{"formula": "CV2", "sg": "P-3m1", "xc": "r²SCAN", "remark": "doubtful: the average over energy may be far from the value at the Fermi level itself, and can even change the other way", "average DOS within approximately ±0.4 eV of the Fermi level [states/eV per atom]": 0.525}
{"formula": "Cr4BC", "sg": "P4/nbm", "case": "1/1 superlattice", "xc": "r²SCAN", "average DOS within approximately ±0.4 eV of the Fermi level [states/eV per atom]": 0.773}
{"formula": "Fe4Ni2AlGa", "sg": "P-4m2", "case": "2/2 superlattice", "xc": "PBEsol", "average DOS within approximately ±0.4 eV of the Fermi level [states/eV per atom]": 0.704, "electron spin polarization in an energy window around EF [%]": -26.99, "max. atomic spin moment ms [μ_B]": 2.585, "magneto-crystalline anisotropy energy per atom (positive values indicate an easy axis) [meV/atom]": 0.001, "Ku [MJ/m³]": 0.009, "local orbital moment on the most magnetic species [μ_B]": 0.041}
{"formula": "NbMoAs2", "sg": "C2", "case": "3/3 superlattice", "xc": "WC", "average DOS within approximately ±0.4 eV of the Fermi level [states/eV per atom]": 0.533}
{"formula": "AgAu", "sg": "Pmma", "case": "3/3 superlattice", "xc": "PBEsol", "remark": "doubtful: the k-mesh, or the interpolation on it, may be too coarse", "average DOS within approximately ±0.4 eV of the Fermi level [states/eV per atom]": 0.280}
{"formula": "3R-NbSe2", "xc": "r2SCAN+rVV10", "average DOS within approximately ±0.4 eV of the Fermi level [states/eV per atom]": 0.712}
{"formula": "Fe2CoGe", "sg": "F-43m", "xc": "PBEsol", "average DOS within approximately ±0.4 eV of the Fermi level [states/eV per atom]": 0.648, "electron spin polarization in an energy window around EF [%]": -3.07, "max. atomic spin moment ms [μ_B]": 2.620}
{"formula": "YGaSiGe", "sg": "P4/mmm", "case": "2 + 2 superlattice", "xc": "LDA", "average DOS within approximately ±0.4 eV of the Fermi level [states/eV per atom]": 0.414}
{"formula": "Ni6CuAu", "sg": "P2/m", "case": "1/1 superlattice", "xc": "TM", "average DOS within approximately ±0.4 eV of the Fermi level [states/eV per atom]": 1.198, "electron spin polarization in an energy window around EF [%]": -61.46, "max. atomic spin moment ms [μ_B]": 0.604}
{"formula": "Pd2AgGa", "sg": "P4/mmm", "xc": "r2SCAN+D3(BJ)-ATM", "average DOS within approximately ±0.4 eV of the Fermi level [states/eV per atom]": 0.279}
{"formula": "CrW3", "sg": "Immm", "xc": "rSCAN", "average DOS within approximately ±0.4 eV of the Fermi level [states/eV per atom]": 0.521}
{"formula": "AgAuCu2Co2Sn2", "sg": "Pmmm", "case": "1/1 superlattice", "xc": "HISS", "average DOS within approximately ±0.4 eV of the Fermi level [states/eV per atom]": 0.338}
{"formula": "ordered Zr0.5Ti0.5Ge", "sg": "Pmma", "xc": "PBEsol", "average DOS within approximately ±0.4 eV of the Fermi level [states/eV per atom]": 0.563}
{"formula": "BaAu2AlGa", "sg": "P21/m", "case": "2 + 2 superlattice", "xc": "r²SCAN", "remark": "doubtful: differences from other cells or methods may come from unequal k-meshes, smearings or other settings", "average DOS within approximately ±0.4 eV of the Fermi level [states/eV per atom]": 0.495}
{"formula": "MnNiSeS", "sg": "Pmm2", "case": "1/1 superlattice", "xc": "r²SCAN", "average DOS within approximately ±0.4 eV of the Fermi level [states/eV per atom]": 0.605}
{"formula": "HfNbMn2", "sg": "P4/mmm", "xc": "OFR2", "average DOS within approximately ±0.4 eV of the Fermi level [states/eV per atom]": 0.816, "electron spin polarization in an energy window around EF [%]": -30.99, "max. atomic spin moment ms [μ_B]": 0.390}
{"formula": "Ge2AsP", "sg": "Amm2", "case": "1 + 1 superlattice", "xc": "LDA", "average DOS within approximately ±0.4 eV of the Fermi level [states/eV per atom]": 0.262}
{"formula": "VCrW6", "sg": "Pmmm", "case": "1/1 superlattice", "xc": "rSCAN", "average DOS within approximately ±0.4 eV of the Fermi level [states/eV per atom]": 0.450}
{"formula": "TiCo2AsP", "sg": "P-3m1", "case": "2/2 superlattice", "xc": "r²SCAN", "remark": "doubtful: the average over energy may be far from the value at the Fermi level itself, and can even change the other way", "average DOS within approximately ±0.4 eV of the Fermi level [states/eV per atom]": 0.745}
{"formula": "LaCoInGaBi", "sg": "Pmmm", "case": "1 + 1 superlattice", "xc": "r²SCAN", "average DOS within approximately ±0.4 eV of the Fermi level [states/eV per atom]": 0.584, "isotropic shear modulus μ (Hill approximation) [GPa]": 30.53, "polycrystalline Young's modulus (Hill) [GPa]": 79.98, "Hill-averaged Poisson ratio": 0.310, "longitudinal wave speed cL in a polycrystal [km s⁻¹]": 3.686, "polycrystalline transverse sound velocity [km s⁻¹]": 1.934}
{"formula": "MoFeIr2", "sg": "P4/mmm", "xc": "rVV10", "average DOS within approximately ±0.4 eV of the Fermi level [states/eV per atom]": 0.843}
{"formula": "Mn2Co4AlGe", "sg": "P4/mmm", "case": "1/1 superlattice", "xc": "r²SCAN", "average DOS within approximately ±0.4 eV of the Fermi level [states/eV per atom]": 0.513, "electron spin polarization in an energy window around EF [%]": 38.79, "max. atomic spin moment ms [μ_B]": 2.999}
{"formula": "LaCuHgAu", "sg": "Amm2", "case": "1/1 superlattice", "xc": "PBEsol", "average DOS within approximately ±0.4 eV of the Fermi level [states/eV per atom]": 0.549}
{"formula": "hcp Lu", "xc": "LAK", "average DOS within approximately ±0.4 eV of the Fermi level [states/eV per atom]": 1.440}
{"formula": "PtPdNiGa", "sg": "Pmmm", "xc": "LDA", "average DOS within approximately ±0.4 eV of the Fermi level [states/eV per atom]": 0.947, "electron spin polarization in an energy window around EF [%]": -12.67, "max. atomic spin moment ms [μ_B]": 0.246}
{"formula": "Ba2Ag4Zn2SiGe", "sg": "Pmm2", "case": "1/1 superlattice", "xc": "optB86b-vdW", "average DOS within approximately ±0.4 eV of the Fermi level [states/eV per atom]": 0.363}
{"formula": "Zr4FeCo", "sg": "I422", "xc": "r2SCAN+rVV10", "average DOS within approximately ±0.4 eV of the Fermi level [states/eV per atom]": 0.940}
{"formula": "A15 Ta3Ge", "xc": "SCAN+rVV10", "average DOS within approximately ±0.4 eV of the Fermi level [states/eV per atom]": 0.892}
{"formula": "Co2ZrSiGe", "sg": "Cmmm", "case": "1/1 superlattice", "xc": "BEEF-vdW", "average DOS within approximately ±0.4 eV of the Fermi level [states/eV per atom]": 0.657}
{"formula": "Mn", "sg": "P6/mmm", "xc": "r²SCAN", "average DOS within approximately ±0.4 eV of the Fermi level [states/eV per atom]": 1.113}
{"formula": "Ti3Pt", "sg": "Pm-3m", "xc": "vdW-DF-cx", "average DOS within approximately ±0.4 eV of the Fermi level [states/eV per atom]": 1.522}
{"formula": "ordered Hf0.5Zr0.5Nb", "sg": "Cmm2", "xc": "PBEsol", "average DOS within approximately ±0.4 eV of the Fermi level [states/eV per atom]": 1.435}